{"formula": "Fe2B3", "sg": "Cmcm", "case": "temperature: 300", "xc": "Boltzmann equation in r²SCAN", "mean ratio of phonon line width to phonon frequency at 300 K (DFT-BTE, r2SCAN) [%]": 1.10, "coherence fraction κ_C/(κ_P + κ_C) at 300 K from r2SCAN BTE calculations [%]": 1.00}
{"formula": "Y12Fe5Pb", "sg": "Immm", "case": "temperature: 300", "xc": "Boltzmann equation in r²SCAN", "mean ratio of phonon line width to phonon frequency at 300 K (DFT-BTE, r2SCAN) [%]": 1.54, "coherence fraction κ_C/(κ_P + κ_C) at 300 K from r2SCAN BTE calculations [%]": 10.51}